Simulation summary

orthorhombic LaYCuSi3 (Fmmm, #69), (111) slab, terminated by 2 Si, with LaY beneath / r2SCAN / tensile surface stress τ averaged over in-plane directions 1.2 N/m
orthorhombic Sb3AsS6 (Pmc21, #26), (010) slab, S-terminated, with Sb, S, S and Sb beneath, from the bulk band edges / r²SCAN+rVV10 / EA 4.89 eV
cubic TmPtSb (F-43m, #216), Se-on-Sb substitution (Se_Sb) / r²SCAN with HSE06 band edges (remark: 4f levels left out) / (1+/0) CTL above the VBM 0.61 eV / (1+/0) CTL below the CBM 0.00 eV
rhombohedral ordered Mg0.2Cd0.8S (R3m, #160), S self-interstitial (S_i) / r²SCAN+rVV10 with HSE06 band edges / (1+/0) CTL above the VBM 0.24 eV / (1+/0) CTL below the CBM 2.15 eV
CuTi2O2(PO4)2 (P21/c), (001) surface, ending in Ti over O / r2SCAN / Δz of surface Ti (positive away from the slab center) -0.23 angstrom
triclinic Ca(H2PO4)2·H2O (P-1, #2), (010) slab, H-terminated, with a half layer of O, H, O, H and O beneath / r²SCAN+rVV10 / surface energy σ 0.35 J/m²
monoclinic HfO2, complex formed by a Ba-on-Hf substitution and a Mg-on-Hf substitution (Ba_Hf–Mg_Hf) / r2SCAN (remark: the host may rearrange around Ba_Hf–Mg_Hf(-2); the host may rearrange around Ba_Hf(0)) / E_b (isolated defects minus complex) for Ba_Hf (q = 0) + Mg_Hf (q = -2) ⇌ (Ba_Hf-Mg_Hf) (q = -2) 1.81 eV
ZrSiO4 (I41/amd), P on Si's site / r2SCAN (remark: some electrons of P_Si(-3) may be the host's own) / metastable (2-/3-) CTL above the VBM 4.68 eV
CoInTiS3 (P21/m), (10-1) surface, ending in In over S, from the bulk band edges / r2SCAN / EA 4.02 eV
monoclinic ordered ZnSnAs1.5P0.5 (C2, #5), (100) slab, terminated by a half layer of As, with ZnSn beneath / r²SCAN+rVV10 / Δz of surface As (positive away from the slab center) 0.07 angstrom
CuAu-ordered GaAlAs2 (P-4m2) / r2SCAN / energy above hull (E_hull) 4 meV/atom / cohesive energy of the solid 3.58 eV/atom / theoretical density 4.48 g/cm^3
triclinic AgP15 (P-1, #2), (1-11) slab, terminated by 3 P, with 3 P and 3 P beneath, from the bulk band edges / r²SCAN+rVV10 / ionization energy 5.34 eV
hexagonal K2HfH6 (P-62m, #189), Hf vacancy defect (Vac_Hf), reservoirs: phases into which the host would decompose / r²SCAN with HSE06 band edges / formation energy (charge -4, Fermi level at VBM) 22.85 eV
monoclinic Ti4CO5 (C2/m, #12), (201) slab, O-terminated, with O, Ti and Ti beneath / r²SCAN+U / workfunction 4.44 eV
YCuSe2 (P2/m), Mg on Cu's site / r²SCAN with HSE06 band edges (remark: further charges may be stable) / (1+/0) CTL above the VBM 1.58 eV / (1+/0) CTL below the CBM 0.02 eV
CaSn2O5 (P-1), Ca and Sn on each other's sites, charge: 0 / r2SCAN / energy cost of swapping two nearby atoms 1.04 eV